Simulation summary

## Sc6In3PN2 (space group C2/m)
HSE06 results
calculated band gap: 0.00 eV

## monoclinic GeSi2 (space group P2/m)
HSE06 results
calculated band gap: 1.01 eV

## orthorhombic Al5NAs4 (space group Imm2)
TM results
remark: doubtful: the gap is so narrow that the bands may be crossed or inverted
calculated band gap: 0.06 eV

## NbTi5C6 (space group P-3m1), +3% uniaxial strain along [0001], other dimensions held
HISS results
calculated band gap: 0.00 eV

## rhombohedral Zn2SeTe (space group R-3m)
mTASK results
calculated band gap: 0.00 eV
experimental value: ZnSe0.5Te0.5 (alloy, F-43m): band gap = 2.3 eV

## Fr4BiAsSb4 (space group Fmm2)
r²SCAN results
calculated band gap: 0.52 eV

## tetragonal NbAuAl2 (space group P4/mmm), (100)-plane biaxial strain: +2%
r2SCAN+SOC results
calculated band gap: 0.00 eV

## trigonal Ga3Al3N2As4 (space group P3m1)
PBEsol results
calculated band gap: 0.00 eV

## tetragonal Cu2ZnSnS4 (space group I-42m)
BEEF-vdW results
remark: doubtful: the gap is so narrow that the bands may be crossed or inverted
calculated band gap: 0.02 eV

## MgCdCl2 (space group C2/m)
PBEsol results
remark: doubtful: it relaxed to a cell whose proportions differ from the given one's by over 8%
calculated band gap: 0.17 eV

## rhombohedral LiSr2O6I (space group R-3)
LDA results
calculated band gap: 1.73 eV

## IrGa2 (space group Immm)
r²SCAN results
calculated band gap: 0.00 eV